We ran SG4 on POF (P21) (+1.2% uniaxial strain along [001]) (remark: doubtful) and found that its hole mass (harmonic mean over directions) is 1.257 m_e. We ran PET-OMAD-S (machine-learned potential) on Cd5Zn2S6Se (R3m) (-3% uniaxial strain along [0001], other dimensions held) and found that its energy relative to the unstrained cell is 7.029 meV/atom and its uniaxial stress, positive in tension is -3.213 GPa. We ran rev-vdW-DF2 on Ga<sub>4</sub>Al<sub>4</sub>Te<sub>3</sub>SeS<sub>4</sub> (P3m1) (-1.5% uniaxial deformation along [11-20]) and found that its volume is 25.4 Å³/atom. When NaBaZnSb (sodium barium zinc antimonide) (F-43m) (cell parameters taken from NaBaHgSb) is calculated with DFT-HSE06, the calculated band gap is 1.07 eV. When Pb<sub>2</sub>ZnGe<sub>2</sub>O<sub>7</sub> (P-42<sub>1</sub>m) (pressure: 9 GPa) is calculated with DFT-r2SCAN, the lattice constant a is 7.956 Å, the lattice constant c is 5.231 Å, the density is 7.392 g/cm³, the mean distance to the nearest neighbour is 1.839 Å, the shortest distance from O to its first shell of neighbours is 1.710 Å and the longest distance from O to its first shell of neighbours is 1.922 Å. When Sc<sub>3</sub>O (scandium oxide) (P6<sub>3</sub>22) is calculated with DFT-PBEsol, the density of states within about 0.2 eV of the Fermi level is 1.414 states/eV per atom. When Hf<sub>2</sub>VS<sub>2</sub>Se<sub>4</sub> (P-3m1) (+1.6% uniaxial deformation along [0001]) is calculated with DFT (LDA), the calculated band gap is 0.00 eV. We ran DFT-HSE06 on NaBaTiBiO₆ (F4̄3m, No. 216) (at the lattice parameters of NaSrTiBiO₆) and found that its mean distance to the nearest neighbour is 2.126 Å and its mean distance from the Ba site to its 12 nearest neighbours is 2.824 Å. We ran EAM (force field) on Ni<sub>8</sub>Mg intermetallic (I4/mmm) and found that its bulk modulus is 122 GPa. We ran PET-OMat-S (machine-learned potential) on MnGe<sub>3</sub>SSe<sub>3</sub> (Cm) (remark: not the ground state; without LO-TO splitting) and found that its highest zone-center phonon is 242 cm-1. We ran mBEEF on RbGeCl<sub>3</sub> (R-3) and found that its electron effective mass is 0.99 m_e. We ran DFT-r2SCAN on Al<sub>4</sub>SnSiS<sub>2</sub> (I-4) and found that its volume is 23.1 Å³/atom.